Mn3IrGe (space group P2_13, cubic) | r2SCAN (remark: the magnetic order is undecided) | net magnetic moment μ: 0.7 Bohr magnetons per atom
NdVO3 (space group P2_1/m, monoclinic) | r2SCAN+U (remark: 4f moments left out) | net magnetic moment μ: 0.0 Bohr magnetons per atom
Y2IrGa3 (space group Pmc21) | r2SCAN+rVV10 | net magnetic moment μ: 0.0 Bohr magnetons per atom
YZr2N3 (space group I4/mmm, tetragonal) | r2SCAN+rVV10 | net magnetic moment μ: 0.0 Bohr magnetons per atom
Ba2HfTiO6 (space group Fm-3m, cubic) | r2SCAN+rVV10 | net magnetic moment μ: 0.0 Bohr magnetons per atom
Mg2In2Te5 (space group C2) | r2SCAN+rVV10 | net magnetic moment μ: 0.0 Bohr magnetons per atom
Ca2Ag2Hg (space group P4/mbm, tetragonal) | r2SCAN+rVV10 | net magnetic moment μ: 0.0 Bohr magnetons per atom
Ce3Co2Si4 (space group C2/m, monoclinic) | r2SCAN | net magnetic moment μ: 0.0 Bohr magnetons per atom
SrAu5 (space group P6/mmm) | r2SCAN+rVV10 | net magnetic moment μ: 0.0 Bohr magnetons per atom
Ca2NiN2 (space group I4/mmm, tetragonal) | r2SCAN | net magnetic moment μ: 0.0 Bohr magnetons per atom
In3AsO7 (space group Cmcm) | r2SCAN+rVV10 | net magnetic moment μ: 0.0 Bohr magnetons per atom
Nd4MgIr (space group F-43m, cubic) | r2SCAN (remark: 4f moments left out) | net magnetic moment μ: 0.0 Bohr magnetons per atom
LiZnInF6 (space group P321, trigonal) | r2SCAN+rVV10 | net magnetic moment μ: 0.0 Bohr magnetons per atom
LiNiSnO4 (space group Imma, orthorhombic) | r2SCANh (remark: the magnetic order is undecided) | net magnetic moment μ: 0.1 Bohr magnetons per atom
Nb15OsB16 (space group Cmm2, orthorhombic) | r2SCAN | net magnetic moment μ: 0.0 Bohr magnetons per atom
Hf3C2 (space group C2/m, monoclinic) | r2SCAN+rVV10 | net magnetic moment μ: 0.0 Bohr magnetons per atom
Be4TeO7 (space group F-43m, cubic) | HSE06 | net magnetic moment μ: 0.0 Bohr magnetons per atom
CaLaMnNbO6 (space group Pc, monoclinic) | r2SCAN | net magnetic moment μ: 0.0 Bohr magnetons per atom
Cu2GeTeS2 (space group Imm2) | r2SCAN | net magnetic moment μ: 0.0 Bohr magnetons per atom
Si2Se (space group P2/c, monoclinic) | r2SCAN | net magnetic moment μ: 0.0 Bohr magnetons per atom
Ta9O21(PO4) (space group I-4, tetragonal) | r2SCAN+rVV10 | net magnetic moment μ: 0.0 Bohr magnetons per atom
Ca3MoN4 (space group Pmn21) | HSE06 | net magnetic moment μ: 0.0 Bohr magnetons per atom
Ta2Pd3Se8 (space group Pbam, orthorhombic) | r2SCAN+rVV10 | net magnetic moment μ: 0.0 Bohr magnetons per atom
Ba4InI3 (space group Pm-3m, cubic) | r2SCAN+rVV10 | net magnetic moment μ: 0.0 Bohr magnetons per atom